Relaxed structures from a DFT study of Co on Ga's site at the threading screw (c-type) dislocation in GaN (P63mc)

They can include metastable forms and reference structures, such as a clean host or a free molecule. Learned potentials proposed many of the starting structures, and made any amorphous part.

The defect in the dipole's cell (CoGa335N336), relaxed in r2SCAN:
672
Lattice="17.5781 -19.2567 2.5678 20.6375 19.2567 -2.5087 0 0 10.3674" pbc="T T T"
N 15.373 13.298 -1.351
N 16.963 10.535 -1.321
N 23.311 10.561 -1.306
N 24.892 13.329 -1.291
N 20.136 10.552 -1.236
N 18.538 13.314 -1.164
N 21.716 13.325 -1.15
N 23.285 16.094 -0.98
Ga 13.751 8.695 -0.903
Ga 26.524 8.724 -0.905
N 20.106 16.085 -0.924
Ga 15.344 11.449 -0.774
Ga 15.349 5.947 -0.655
Ga 24.933 5.975 -0.707
Ga 16.943 8.701 -0.674
Ga 23.333 8.723 -0.678
Ga 24.924 11.475 -0.737
Ga 20.138 8.714 -0.598
Ga 18.534 11.459 -0.602
Ga 21.73 11.469 -0.593
Ga 18.548 5.96 -0.514
Ga 21.743 5.97 -0.528
Ga 16.929 14.207 -0.535
Ga 23.317 14.221 -0.503
Ga 23.35 3.227 -0.38
Ga 20.121 14.213 -0.441
Ga 16.963 3.21 -0.333
Ga 20.159 3.219 -0.295
N 4.244 3.239 -0.243
Ga 18.508 16.957 -0.207
Ga 21.697 16.965 -0.209
Ga 12.202 0.461 0.019
Ga 15.394 0.466 -0.014
Ga 18.587 0.468 -0.009
Ga 21.776 0.477 -0.015
N 32.81 3.231 0.012
N 7.493 3.229 0.064
N 9.264 0.387 0.236
Ga 2.627 2.288 0.241
Ga 23.4 -2.266 0.362
Ga 5.825 2.286 0.359
Ga 34.446 2.272 0.406
N 28.268 -3.21 0.534
Ga 13.829 -2.283 0.476
N 9.053 5.95 0.508
N 31.227 5.971 0.459
Ga 26.59 -2.266 0.604
N 29.579 3.228 0.598
Ga 31.257 2.28 0.69
N 10.621 8.706 0.708
N 29.654 8.734 0.72
N 29.792 -5.967 0.845
Ga 24.986 -5.021 0.784
N 8.947 -3.144 0.774
N 10.741 3.213 0.811
Ga 32.868 5.025 0.847
N 7.428 -5.924 0.915
Ga 12.244 -5.022 0.902
Ga 10.635 -2.243 0.935
Ga 9.051 2.385 0.875
Ga 7.393 5.031 0.878
N 28.061 5.973 0.898
N 12.224 5.945 0.978
Ga 10.649 -7.771 1.133
Ga 26.568 -7.786 1.093
N 13.793 8.7 1.054
N 26.483 8.735 1.051
Ga 28.15 -5.016 1.224
N 31.375 -3.194 1.244
N 24.903 5.958 1.247
Ga 8.986 7.779 1.158
N 15.382 11.455 1.181
N 24.896 11.498 1.219
N 5.81 -3.163 1.318
N 26.498 3.18 1.268
Ga 29.706 5.031 1.287
N 15.375 5.921 1.302
N 16.963 8.693 1.281
N 23.312 8.723 1.276
Ga 9.062 -4.984 1.358
N 13.805 3.137 1.438
Ga 10.584 5.023 1.396
N 18.556 5.934 1.442
N 21.735 5.946 1.426
N 20.138 8.707 1.356
N 18.548 11.466 1.352
N 21.721 11.481 1.361
N 16.966 14.226 1.42
Ga 7.476 -7.771 1.489
Ga 29.738 -7.799 1.472
N 29.647 -0.24 1.54
Ga 12.164 7.786 1.547
Ga 28.112 7.806 1.524
N 20.13 14.237 1.513
N 23.303 14.253 1.452
N 34.51 -3.172 1.566
Ga 29.748 -2.238 1.646
N 28.268 0.365 1.571
N 16.98 3.164 1.624
N 23.346 3.178 1.577
Ga 31.323 -5.056 1.737
N 7.161 -0.369 1.667
Ga 28.143 2.305 1.74
N 20.164 3.177 1.661
Ga 13.753 10.538 1.67
Ga 26.52 10.567 1.706
N 18.537 16.991 1.747
N 21.705 17.001 1.746
Ga 5.873 -5.031 1.783
N 4.158 -0.39 1.814
Ga 26.531 5.054 1.772
Ga 15.347 7.782 1.848
Ga 24.93 7.81 1.828
Ga 7.393 -2.252 1.89
N 1.012 -0.409 1.87
N 32.853 -0.393 1.922
N 15.422 0.394 1.942
N 18.602 0.416 1.947
N 21.796 0.42 1.943
N 25.01 0.403 1.886
Ga 13.755 5.027 1.871
Ga 16.944 10.532 1.91
Ga 23.331 10.56 1.922
Ga 15.353 13.271 1.881
Ga 24.925 13.319 1.937
N 36.048 -0.411 1.951
N 12.256 0.291 1.974
Ga 18.545 7.791 1.998
Ga 21.74 7.803 1.991
Ga 20.137 10.547 1.994
Ga 12.233 2.219 2.054
Ga 16.954 5.04 2.094
Ga 20.151 5.049 2.149
Ga 23.345 5.055 2.055
Ga 18.535 13.287 2.065
Ga 21.728 13.302 2.079
Ga 4.243 -2.279 2.194
N 20.217 -2.328 2.247
Ga 32.899 -2.301 2.219
Ga 24.96 2.307 2.224
N 2.614 2.351 2.197
Ga 23.316 16.058 2.246
N 15.389 -16.03 2.32
N 18.603 -16.025 2.261
N 17.023 -2.337 2.27
N 23.423 -2.327 2.321
Ga 8.805 0.344 2.312
Ga 15.387 2.287 2.312
N 5.802 2.38 2.308
Ga 20.121 16.041 2.304
N 13.84 -2.361 2.428
Ga 18.573 2.298 2.384
Ga 21.765 2.305 2.367
N 34.425 2.335 2.367
N 16.997 -13.291 2.506
N 20.209 -13.286 2.515
N 18.618 -5.072 2.478
N 21.818 -5.064 2.527
N 18.607 -10.55 2.606
N 17.011 -7.813 2.626
N 20.215 -7.808 2.614
N 15.421 -5.08 2.578
N 26.655 -2.359 2.578
Ga 2.593 0.461 2.6
Ga 5.713 0.474 2.589
N 13.788 -13.288 2.652
N 23.425 -13.289 2.697
N 15.402 -10.553 2.681
N 21.816 -10.547 2.687
N 25.017 -5.053 2.74
Ga 13.851 -0.459 2.748
Ga 17.016 -0.453 2.69
Ga 26.595 -0.454 2.664
Ga 20.199 -0.446 2.683
Ga 23.395 -0.434 2.692
Ga 34.455 0.437 2.726
Ga 31.276 0.491 2.695
Ga 37.642 0.451 2.686
N 31.198 2.406 2.662
Ga 17.006 -16.974 2.817
N 13.812 -7.815 2.789
N 23.417 -7.801 2.757
N 8.964 2.271 2.831
N 7.422 5.06 2.832
N 32.84 5.068 2.804
N 12.198 -10.536 2.901
N 25.019 -10.547 2.923
N 12.233 -5.09 2.855
N 10.68 -2.42 2.895
Ga 18.623 -3.201 2.968
Ga 21.811 -3.189 3
Ga 4.198 3.212 2.983
Ga 15.412 -14.227 3.13
Ga 18.603 -14.223 3.066
N 10.608 -7.769 3.09
N 26.61 -7.786 3.05
Ga 15.448 -3.21 3.06
Ga 10.719 -0.534 3.105
N 9.032 7.766 3.116
Ga 21.791 -14.22 3.152
Ga 17.013 -11.473 3.237
Ga 20.201 -11.467 3.242
Ga 17.03 -5.961 3.197
Ga 20.213 -5.952 3.176
N 28.22 -5.027 3.183
Ga 25.008 -3.168 3.174
Ga 32.85 3.186 3.244
N 29.633 5.042 3.248
Ga 15.43 -8.721 3.337
Ga 18.614 -8.713 3.254
Ga 21.799 -8.707 3.323
Ga 23.396 -5.942 3.309
N 9.008 -4.99 3.319
Ga 7.376 3.179 3.276
Ga 13.825 -11.47 3.382
Ga 23.386 -11.466 3.407
N 7.431 -7.752 3.447
N 29.785 -7.791 3.429
Ga 13.854 -5.974 3.377
Ga 12.304 -3.239 3.359
N 10.628 4.971 3.358
Ga 24.98 -8.706 3.545
N 12.205 7.753 3.506
N 28.067 7.802 3.481
Ga 12.238 -8.704 3.562
Ga 26.569 -5.936 3.621
N 29.924 -2.28 3.605
N 13.787 10.53 3.626
Ga 10.648 -11.465 3.668
Ga 10.654 -5.932 3.72
N 31.395 -5.052 3.692
N 5.84 -4.979 3.742
Ga 28.226 -3.188 3.748
N 27.933 2.331 3.682
N 26.453 5.064 3.728
Ga 8.979 5.924 3.732
Ga 31.287 5.947 3.685
N 26.485 10.568 3.662
N 7.426 -2.171 3.849
Ga 29.651 3.208 3.835
N 13.798 4.986 3.829
N 15.376 7.765 3.804
N 24.892 7.811 3.783
N 15.364 13.31 3.835
Ga 9.062 -8.693 3.89
Ga 28.15 -8.712 3.887
N 21.723 7.796 3.945
Ga 10.572 8.698 3.934
Ga 29.702 8.722 3.947
N 16.958 10.541 3.864
N 20.133 10.556 3.948
N 23.308 10.567 3.877
N 24.89 13.332 3.893
Ga 9.078 -3.164 3.978
N 12.244 2.178 3.999
Ga 10.567 3.137 4.003
N 16.969 5.012 4.049
N 23.306 5.038 4.009
N 18.551 7.782 3.952
N 18.533 13.319 4.021
N 21.713 13.328 4.034
Ga 29.743 -5.965 4.076
Ga 7.475 -5.929 4.141
N 20.141 5.027 4.102
Ga 28.108 5.974 4.125
N 32.977 -2.268 4.173
N 4.249 -2.233 4.15
N 24.876 2.28 4.178
Ga 12.156 5.931 4.205
N 23.283 16.095 4.204
N 15.387 2.247 4.266
N 18.564 2.264 4.338
N 21.731 2.272 4.321
Ga 13.749 8.698 4.281
Ga 26.52 8.73 4.279
N 20.1 16.088 4.261
Ga 15.339 11.457 4.411
Ga 24.922 11.478 4.448
Ga 31.354 -3.263 4.464
Ga 5.892 -3.175 4.542
N 5.845 0.535 4.522
Ga 26.489 3.283 4.512
Ga 15.347 5.949 4.528
Ga 24.918 5.996 4.479
Ga 16.94 8.705 4.51
Ga 23.327 8.731 4.507
N 16.984 -0.49 4.645
N 20.168 -0.483 4.638
N 23.325 -0.48 4.646
N 26.414 -0.477 4.619
N 2.639 0.501 4.553
N 31.426 0.484 4.649
N 37.67 0.49 4.641
Ga 20.134 8.718 4.586
Ga 18.531 11.463 4.582
Ga 21.726 11.472 4.592
Ga 29.863 -0.593 4.677
N 13.781 -0.508 4.705
N 34.509 0.482 4.682
Ga 27.97 0.615 4.685
Ga 13.747 3.199 4.66
Ga 18.544 5.963 4.67
Ga 21.735 5.977 4.656
Ga 16.922 14.213 4.651
Ga 20.118 14.216 4.744
Ga 23.315 14.223 4.682
N 16.996 -16.919 4.774
Ga 34.515 -3.232 4.794
Ga 23.33 3.24 4.803
N 18.605 -3.227 4.923
Ga 7.504 -0.403 4.905
N 4.246 3.24 4.94
Ga 16.959 3.212 4.85
Ga 20.15 3.223 4.889
N 18.6 -14.177 5.02
N 15.397 -3.231 5.017
N 21.812 -3.223 4.956
Ga 4.253 -0.449 5.047
Ga 18.498 16.959 4.979
Ga 21.692 16.966 4.976
N 15.398 -14.185 5.085
N 21.8 -14.167 5.106
N 20.217 -5.964 5.131
N 25.023 -3.217 5.133
Ga 1.053 -0.461 5.099
N 10.466 -0.405 5.088
Ga 24.898 0.51 5.118
N 17.004 -11.445 5.191
N 20.208 -11.439 5.195
N 18.611 -8.704 5.207
N 17.009 -5.968 5.152
Ga 32.932 -0.506 5.152
Ga 36.091 -0.477 5.182
Ga 12.2 0.461 5.202
Ga 15.391 0.466 5.17
Ga 18.577 0.469 5.175
Ga 21.751 0.481 5.171
N 7.494 3.229 5.247
N 32.82 3.215 5.203
N 13.801 -11.447 5.338
N 15.405 -8.707 5.291
N 21.818 -8.704 5.278
N 13.798 -5.962 5.334
N 23.425 -5.963 5.266
N 12.169 -3.204 5.323
N 23.412 -11.448 5.361
N 9.264 0.387 5.42
Ga 2.629 2.288 5.425
Ga 15.403 -16.063 5.544
Ga 18.594 -16.052 5.489
N 12.199 -8.7 5.519
N 25.02 -8.716 5.501
Ga 17.013 -2.284 5.498
Ga 20.201 -2.279 5.475
Ga 23.388 -2.263 5.544
Ga 5.826 2.286 5.543
N 10.607 -11.459 5.625
N 26.623 -5.957 5.579
Ga 34.462 2.264 5.589
N 31.23 5.96 5.643
Ga 17.006 -13.305 5.735
Ga 20.191 -13.297 5.744
N 10.591 -5.932 5.68
Ga 18.614 -5.035 5.707
N 28.256 -3.183 5.698
Ga 13.828 -2.283 5.66
N 9.053 5.95 5.692
Ga 18.606 -10.546 5.836
N 9.019 -8.696 5.847
N 28.198 -8.728 5.844
Ga 20.206 -7.788 5.844
Ga 15.428 -5.038 5.808
Ga 21.801 -5.029 5.756
Ga 26.569 -2.245 5.776
N 29.607 3.177 5.786
Ga 13.824 -13.307 5.88
Ga 23.376 -13.302 5.922
Ga 15.421 -10.55 5.911
Ga 21.793 -10.543 5.915
Ga 17.019 -7.792 5.856
Ga 31.289 2.213 5.857
N 10.621 8.708 5.891
N 29.656 8.729 5.904
Ga 13.833 -7.791 6.019
Ga 23.392 -7.786 5.986
N 29.783 -5.956 6.031
Ga 24.981 -5.016 5.968
N 8.947 -3.144 5.958
N 10.741 3.213 5.995
Ga 32.87 5.013 6.032
Ga 12.237 -10.544 6.129
N 7.427 -5.922 6.099
Ga 12.244 -5.022 6.086
Ga 10.634 -2.243 6.119
Ga 9.051 2.385 6.059
Ga 7.394 5.031 6.062
N 28.07 5.956 6.081
Ga 24.979 -10.553 6.15
N 12.224 5.946 6.162
N 13.792 8.703 6.237
N 26.487 8.729 6.235
Ga 10.649 -7.769 6.317
Ga 26.567 -7.782 6.276
Ga 8.987 7.779 6.341
Ga 28.141 -4.999 6.4
N 31.333 -3.159 6.419
N 24.911 5.95 6.435
N 15.379 11.463 6.365
N 24.897 11.496 6.403
Ga 9.061 -4.983 6.542
N 5.809 -3.162 6.502
N 26.518 3.161 6.47
Ga 29.713 5.002 6.46
N 15.375 5.922 6.486
N 16.962 8.696 6.464
N 20.138 8.708 6.54
N 23.315 8.72 6.461
N 18.546 11.47 6.536
N 21.721 11.482 6.546
N 13.805 3.137 6.621
Ga 10.584 5.023 6.579
N 18.556 5.935 6.626
N 21.736 5.946 6.611
N 16.96 14.236 6.604
N 23.302 14.253 6.636
Ga 7.476 -7.769 6.673
Ga 29.734 -7.792 6.656
Ga 12.164 7.787 6.731
Ga 28.117 7.795 6.706
N 20.127 14.239 6.698
N 34.494 -3.165 6.752
N 29.576 -0.309 6.778
N 28.229 0.302 6.799
N 16.98 3.165 6.808
N 20.164 3.177 6.845
N 23.347 3.176 6.761
Ga 31.311 -5.035 6.916
Ga 29.685 -2.26 6.88
N 7.16 -0.368 6.851
Ga 28.159 2.246 6.927
Ga 13.752 10.541 6.853
Ga 26.522 10.563 6.889
N 18.528 16.996 6.932
N 21.701 17.002 6.93
Ga 5.872 -5.03 6.967
N 4.156 -0.389 6.998
Ga 26.541 5.043 6.96
Ga 15.347 7.784 7.032
Ga 24.934 7.806 7.013
Ga 7.392 -2.251 7.074
N 1.007 -0.408 7.055
N 32.789 -0.38 7.127
N 36.033 -0.41 7.141
N 15.421 0.394 7.126
N 18.6 0.416 7.132
N 21.791 0.42 7.13
N 25 0.398 7.082
Ga 13.755 5.027 7.055
Ga 16.942 10.536 7.093
Ga 23.332 10.559 7.107
Ga 15.345 13.282 7.062
Ga 24.924 13.318 7.12
N 12.255 0.291 7.158
Ga 12.234 2.219 7.238
Ga 23.347 5.052 7.24
Ga 18.544 7.793 7.182
Ga 21.74 7.802 7.175
Ga 20.136 10.548 7.178
Ga 18.531 13.292 7.249
Ga 16.955 5.041 7.278
Ga 20.151 5.049 7.333
Ga 21.726 13.304 7.262
N 18.607 -16.024 7.445
Ga 4.242 -2.279 7.378
N 20.213 -2.328 7.431
Ga 32.876 -2.29 7.403
Ga 24.96 2.301 7.409
N 2.613 2.351 7.381
Ga 23.314 16.058 7.43
N 15.397 -16.03 7.501
N 17.021 -2.337 7.454
N 23.414 -2.329 7.503
Ga 8.804 0.344 7.496
Ga 15.387 2.287 7.496
N 34.427 2.333 7.546
N 5.802 2.38 7.492
Ga 20.114 16.045 7.488
N 13.839 -2.361 7.612
Ga 18.574 2.298 7.568
Ga 21.766 2.305 7.552
N 16.998 -13.291 7.69
N 20.21 -13.286 7.699
N 18.616 -5.072 7.662
N 21.815 -5.066 7.711
N 13.788 -13.293 7.837
N 18.607 -10.55 7.79
N 17.011 -7.814 7.81
N 20.214 -7.808 7.798
N 15.42 -5.081 7.762
N 26.634 -2.366 7.751
Ga 2.59 0.461 7.784
Ga 5.712 0.474 7.773
N 31.2 2.322 7.839
N 23.425 -13.289 7.88
N 15.401 -10.554 7.865
N 21.816 -10.547 7.87
N 23.416 -7.803 7.941
N 25.012 -5.056 7.924
Ga 13.851 -0.459 7.932
Ga 17.015 -0.453 7.874
Ga 26.608 -0.458 7.85
Ga 20.197 -0.446 7.869
Ga 23.393 -0.437 7.878
Ga 34.418 0.436 7.901
Ga 37.631 0.451 7.871
Ga 17.012 -16.975 8
N 13.812 -7.816 7.973
N 12.232 -5.09 8.039
Ga 31.114 0.397 7.969
N 8.964 2.271 8.015
N 32.834 5.048 7.986
N 7.422 5.06 8.015
N 12.198 -10.539 8.085
N 25.019 -10.547 8.107
N 10.68 -2.421 8.079
Ga 18.604 -14.222 8.249
N 26.609 -7.786 8.233
Ga 15.447 -3.21 8.244
Ga 18.621 -3.202 8.151
Ga 21.807 -3.191 8.183
Ga 4.198 3.212 8.166
Ga 15.414 -14.229 8.314
Ga 21.792 -14.22 8.336
N 10.608 -7.771 8.274
Ga 10.719 -0.534 8.289
N 9.032 7.765 8.3
Ga 17.014 -11.473 8.421
Ga 20.201 -11.467 8.426
Ga 18.614 -8.714 8.438
Ga 17.029 -5.962 8.381
Ga 20.211 -5.953 8.36
N 28.213 -5.021 8.362
Ga 25.001 -3.171 8.356
Ga 32.838 3.156 8.415
N 29.64 5.023 8.421
Ga 15.429 -8.722 8.521
Ga 21.798 -8.708 8.507
Ga 23.393 -5.945 8.493
N 9.008 -4.99 8.503
Ga 12.303 -3.24 8.543
Ga 7.376 3.178 8.459
N 10.629 4.971 8.541
Ga 13.824 -11.474 8.567
Ga 23.386 -11.466 8.59
N 7.431 -7.754 8.631
N 29.784 -7.786 8.613
Ga 13.853 -5.975 8.561
Ga 12.237 -8.707 8.746
Ga 24.98 -8.707 8.728
N 12.205 7.751 8.689
N 28.07 7.79 8.663
Ga 26.567 -5.937 8.803
N 29.872 -2.247 8.819
N 13.79 10.525 8.809
N 26.487 10.563 8.845
Ga 10.648 -11.473 8.851
Ga 10.654 -5.934 8.904
N 5.84 -4.98 8.926
N 31.387 -5.032 8.87
Ga 28.201 -3.185 8.945
N 28.005 2.221 8.896
N 26.477 5.024 8.913
Ga 8.979 5.923 8.916
Ga 31.288 5.94 8.867
N 7.425 -2.171 9.033
Ga 29.674 3.194 9.01
N 13.799 4.985 9.012
N 15.378 7.763 8.988
N 24.9 7.795 8.967
Ga 9.062 -8.697 9.074
Ga 28.15 -8.711 9.07
N 18.554 7.779 9.135
N 21.728 7.79 9.129
Ga 10.573 8.695 9.118
Ga 29.702 8.717 9.13
Ga 9.077 -3.165 9.162
N 12.245 2.177 9.183
Ga 10.568 3.136 9.187
N 16.972 5.01 9.233
N 23.316 5.028 9.193
Ga 29.74 -5.957 9.256
Ga 7.475 -5.93 9.325
N 4.247 -2.233 9.334
N 20.147 5.023 9.286
Ga 28.116 5.963 9.31
N 32.957 -2.249 9.358
N 24.899 2.262 9.359
Ga 12.156 5.929 9.389
N 15.39 2.246 9.45
N 18.57 2.263 9.522
N 21.745 2.269 9.506
Ga 5.891 -3.175 9.726
Ga 31.328 -3.241 9.655
N 2.634 0.5 9.737
N 5.843 0.534 9.706
Ga 26.531 3.232 9.687
N 16.991 -0.49 9.83
N 20.184 -0.482 9.824
N 23.367 -0.481 9.834
N 26.521 -0.495 9.814
N 37.655 0.49 9.826
Ga 13.749 3.198 9.844
N 13.783 -0.508 9.889
Ga 28.139 0.511 9.911
N 34.471 0.493 9.858
N 16.994 -16.92 9.957
Ga 34.501 -3.22 9.977
N 31.289 0.536 9.952
N 18.609 -3.226 10.107
N 21.819 -3.222 10.141
Co 30.004 -0.766 10.059
Ga 7.503 -0.403 10.088
N 18.6 -14.177 10.204
N 15.399 -3.231 10.2
Ga 4.25 -0.449 10.23
N 15.397 -14.188 10.27
N 21.799 -14.167 10.29
N 17.009 -5.968 10.336
N 20.218 -5.964 10.315
N 25.036 -3.219 10.32
Ga 1.044 -0.46 10.281
Ga 32.881 -0.478 10.327
N 10.466 -0.405 10.271
Ga 24.965 0.493 10.289
N 17.004 -11.446 10.375
N 20.208 -11.439 10.379
N 18.611 -8.705 10.391
N 23.427 -5.963 10.45
Ga 36.066 -0.47 10.359
N 13.799 -11.454 10.522
N 23.412 -11.449 10.545
N 15.404 -8.709 10.475
N 21.818 -8.704 10.462
N 13.798 -5.963 10.518
N 12.17 -3.204 10.507
Ga 15.4 -16.067 10.729
Ga 18.593 -16.053 10.672
N 12.199 -8.703 10.703
N 25.02 -8.718 10.685
Ga 17.015 -2.284 10.682
Ga 20.207 -2.279 10.659
N 10.607 -11.466 10.808
N 26.627 -5.964 10.762
Ga 17.004 -13.306 10.919
Ga 20.19 -13.297 10.928
N 10.591 -5.934 10.864
Ga 18.615 -5.035 10.891
Ga 21.804 -5.028 10.939
Ga 18.605 -10.546 11.02
N 9.019 -8.699 11.031
N 28.199 -8.732 11.027
Ga 17.018 -7.793 11.04
Ga 20.206 -7.788 11.028
Ga 15.429 -5.038 10.992
Ga 13.818 -13.317 11.062
Ga 23.376 -13.302 11.106
Ga 15.418 -10.553 11.094
Ga 21.793 -10.544 11.099
Ga 13.832 -7.792 11.203
Ga 23.393 -7.786 11.17
Ga 24.979 -10.554 11.334
Ga 12.236 -10.548 11.312
